First-principles data

monoclinic TlNb(PO4)2 (C2/m) by r2SCAN => E_f -2.40 eV atom⁻¹